Calculated properties

| Formula | Symmetry | System | Theory | Remark | Result |
|---|---|---|---|---|---|
| In2Ga3AlAs6 | No. 3 | magnesium replacing gallium (site 1 of 2), on 1 of 6 sublattice sites | SOGGA | - | substitution energy E_sub 0.41 eV |
| RaBiO2I | No. 63 | - | HSE06 | - | lattice parameter a 6.206 Å; unit-cell parameter b 14.86 Å; c-axis length 5.866 Å |
| PdAuBi4 | No. 14 | (010) surface plane, 13.6 Å thick film | r2SCAN+SOC | - | density of states within about 0.2 eV of the Fermi energy 0.436 states/eV per atom |
| Ba2LaRh | P4/nmm | (100) surface, 8.2 Å film | r2SCAN+rVV10 | - | WF 2.42 eV |
| Ta2W3Mo2 | No. 12 | neutral nitrogen interstitial defect, 28-atom supercell, referenced to the pure elements | PBEsol | - | defect formation enthalpy ΔHf -0.45 eV |
| Co2ZrSi2 | No. 139 | cadmium replacing zirconium, on 1 of 5 sublattice sites | HSE06 | doubtful: it includes the strain energy of another functional's geometry | substitution energy E_sub 3.81 eV |
| orthorhombic magnesium germanium nitride | - | tungsten replacing magnesium, on 1 of 8 sublattice sites | r2SCAN+D3(BJ) | - | total magnetic moment per cell 2 μ_B |
| magnesium orthosilicate | No. 36 | bismuth replacing magnesium (4-fold site), on 1 of 20 sublattice sites | r2SCAN-L | doubtful: it includes the strain energy of another functional's geometry | substitution energy E_sub 7.40 eV |